First-principles data

[ωB97X-D3(BJ)] gaseous MoClBr⁻, sextet, anion of: bromochloromolybdenum: Hirshfeld charge on the Mo atom = 0.01 e, Hirshfeld charge on the Cl atom = -0.50 e, Hirshfeld charge on the Br atom = -0.51 e, Hirshfeld spin population on the Mo atom = 4.70, Hirshfeld spin population on the Cl atom = 0.15, Hirshfeld spin population on the Br atom = 0.16
[r2SCAN molecular dynamics] Si0.5Ge0.5(100)-(2×1), with one H on each dimer atom, then modified (added HCl: 1.6 per nm²), recoil ejection of SiH2 from the surface, kick along the outward normal to the group SiH2 as a whole, which has 1 Si-Si and 1 Si-Ge bonds to the surface and whose Si lies 1.87 Å below the highest atom, 1.22 nm² cell at 0 K, one trajectory after a recoil of 5.673 eV: rise of the SiH2 (at 8.95 fs) = 0.52 Å, rise of the SiH2 (at 19.46 fs) = 1.05 Å, rise of the SiH2 (at 33.43 fs) = 1.56 Å, rise of the SiH2 (at 52.35 fs) = 2.01 Å, rise of the SiH2 (at 85.35 fs) = 2.52 Å, rise of the SiH2 (at 131.55 fs) = 3.02 Å
[DFT-PBEsol] TiN (titanium nitride) (No. 225), [011] step on the (100) surface, single-height step on vicinal (3 1̄ 1) with 4.5 Å wide terraces, no reconstruction, PBEsol lowest-energy edge at midpoint chemical potentials, minimum coordination number 3 at N, 0.5 extra N atoms per repeat unit with respect to the bulk and terraces: lowering of the step energy by relaxation (per period) = 654 meV, number of missing neighbours per period (within 2.53 Å, beyond the terraces') = 2, step period = 2.98 Å, step height = 2.11 Å
[DD-RSH-CAM] YAG (YAG), Mo interstitial (Moᵢ) (remark: a lower state may be missing; a further charge may be stable; this method missed its lab check): lowest stable charge = 0.00 e